Calculated properties

Crystal; Space group; System; Method; Remark; Result
AuSbSSe; R3m; at 2 GPa; PBEsol; -; orientationally averaged effective hole mass (harmonic average) 0.439 m_0
Si2P2O; Cmc21; +2% biaxial strain in the (001) plane, other dimensions held; PBE+D4; -; "orientationally averaged effective hole mass (harmonic average) 0.729 m_0; energy difference ΔE with respect to the unstrained lattice 5.263 meV/atom; mean in-plane stress σ∥ (positive = tensile) 2.446 GPa"
Sn2SSe3; P-3m1; at 0.5 GPa; PBE+D3(BJ); -; orientationally averaged effective hole mass (harmonic average) 0.565 m_0
K5RbS6; Amm2; -; PBE; -; orientationally averaged effective hole mass (harmonic average) 2.149 m_0
2H-PbI2; P-3m1; -3.6% biaxial strain in the (0001) plane; PBEsol+D3(BJ); -; "orientationally averaged effective hole mass (harmonic average) 0.376 m_0; energy difference ΔE with respect to the unstrained lattice 9.599 meV/atom; mean in-plane stress σ∥ (positive = tensile) -1.166 GPa"
HfZrTi2O8; C222; -; PBEsol; doubtful; orientationally averaged effective hole mass (harmonic average) 2.559 m_0
Mg4SnGeSi2N8; P1; -; PBEsol; -; orientationally averaged effective hole mass (harmonic average) 1.690 m_0
Ba2LiScO4; P4/mmm; -0.5% biaxial strain in the (001) plane; RPBE; -; orientationally averaged effective hole mass (harmonic average) 0.968 m_0